Se₂Te₃Zn₅ [R3m, No. 160] | PBEsol | harmonic mean of the directional hole effective masses 0.202 m₀ | Hill-averaged shear modulus GH 25.33 GPa | isotropic Young's modulus in the Voigt–Reuss–Hill (VRH) scheme 65.88 GPa | elastic modulus C11 94.31 GPa | elastic modulus C12 37.74 GPa
WRuCoPt [Pmmm], on the lattice of WRuCoNi | MS-B86bl | net magnetization 0.21 μB per atom
Nb8Tl [Fmmm] | r2SCAN+D3(BJ) | mean atomic volume 18.2 A^3/atom
fluorite-type cobalt disilicide, +2% isotropic strain within the (001) plane | PBEsol | basal-plane ρλ 9.067 10⁻¹⁶ Ω m² | ρλ along the c-axis 10.03 10⁻¹⁶ Ω m² | strain energy per atom 7.347 meV per atom | average in-plane stress (σxx + σyy)/2 (tensile > 0) 4.667 GPa
As₂In₄NP [P3m1, No. 156], +3% isotropic strain within the (101̄0) plane | r²SCAN | calculated energy band gap 0.00 eV
Pt2CuGa [Fmmm] | r²SCAN | mean atomic volume 13.9 A^3/atom
Pb₂Zr [Cmcm, No. 63] | r²SCAN | mean atomic volume 25.4 A^3/atom
Bi₄CdSr₄Zn [Cm, No. 8], +1.2% isotropic strain within the (001) plane | PBEsol (remark: without LO-TO splitting) | highest optical phonon frequency at Γ 152 1/cm
AlCdPS [R3m, No. 160] | MS-PBEl | electron band mass 0.20 m₀
AsLaRh₂Si [I4mm, No. 107] | r²SCAN | density of electronic states g(E) within roughly 0.2 eV on either side of the Fermi level 0.542 states/eV per atom | Drude ħω_p (rms average over x, y and z) 3.371 eV | intraband plasma frequency ωp (E ∥ ab) 2.929 eV | ωp ∥ c 4.114 eV | direction-averaged ρλ 16.70 10⁻¹⁶ Ω m² | basal-plane ρλ 19.08 10⁻¹⁶ Ω m²
CaGa₂Ru [P4/mmm, No. 123] | HSE12+SOC | density of electronic states g(E) within roughly 0.2 eV on either side of the Fermi level 0.260 states/eV per atom | average Fermi velocity 7.214 10⁵ m/s
AlAs₄In₃ [P3m1, No. 156] | AM05 | formation energy per atom -0.25 eV/atom
bismuth orthoniobate [Cmc2₁, No. 36], +2.25% [010] uniaxial strain | r²SCAN | strain energy per atom 2.331 meV per atom | uniaxial tensile stress (negative in compression) 2.325 GPa
Mo3S2Se2Te2 [P3m1] | r²SCAN (remark: doubtful: it includes the strain energy of another functional's geometry) | formation energy per atom -0.43 eV/atom
lanthanum orthotantalate [P4/nbm, No. 125] | r²SCAN | calculated direct gap Eg,dir 4.934 eV
CoFeGe₄ [Cmmm, No. 65] | r²SCAN | calculated energy band gap 0.00 eV
GeO₈TiZr₂ [Pmmm, No. 47] | optPBE-vdW | mean atomic volume 11.9 A^3/atom
O₂RbSc [P6₃/mmc, No. 194], at 1.5 GPa | BEEF-vdW | lowest ω_opt(Γ) (< 0 if imaginary) 67.90 1/cm
Mo₄N₂PSn [P6̄m2, No. 187] | r2SCAN+SOC | density of electronic states g(E) within roughly 0.2 eV on either side of the Fermi level 0.394 states/eV per atom
SiC [P42/mnm], -3% uniaxial strain along [100], other dimensions held | Tersoff (force field) | strain energy per atom 12.32 meV per atom | uniaxial tensile stress (negative in compression) -12.65 GPa
CSi₃ [Imm2, No. 44] | GFN1-xTB (tight binding) | lowest ω_opt(Γ) (< 0 if imaginary) 86.85 1/cm
BiO₈SbV₂ [P2, No. 3] | r²SCAN (remark: without LO-TO splitting) | highest optical phonon frequency at Γ 902 1/cm
Ca₂O₃Zn [P2₁/m, No. 11] | HSE06 (remark: without LO-TO splitting) | highest optical phonon frequency at Γ 547 1/cm
η-AuSn₄ [Ccce, No. 68] | MACE-MPA-0 (machine-learned potential) | lowest ω_opt(Γ) (< 0 if imaginary) 15.52 1/cm
AlCu₂Ni [F4̄3m, No. 216], same cell size and shape as PtCu₂Al | r2SCAN+rVV10 | net magnetization 0.00 μB per atom
MgZnHg4Se4Te2 [Cm], at 4 GPa | r²SCAN | lowest ω_opt(Γ) (< 0 if imaginary) 11.68 1/cm
Al₂BInP₄ [R3m, No. 160], same cell size and shape as InAl₂BAs₄ | LAK | calculated energy band gap 0.63 eV
C₄TaVW₂ [R3̄m, No. 166] | r²SCAN | theoretical density 13.15 g/cm3 | mean NN distance 2.160 Å | lattice parameter a 3.074 Å | c lattice constant 29.98 Å | mean distance d_avg of the 6 nearest atoms from the W site 2.177 Å
AuGePSe [R3m] | HSE06 | calculated energy band gap 0.00 eV
Co₄NiTi [F4̄3m, No. 216] | PBEsol | bulk modulus B0 200 GPa
Lu₄O₉Sr₃ [R32, No. 155] | MACE-MPA-0+D3(BJ) (machine-learned potential) | bulk modulus B0 122 GPa
Al₃Co₄GaGe₄ [I4mm, No. 107] | PBEsol (remark: without LO-TO splitting) | highest optical phonon frequency at Γ 363 1/cm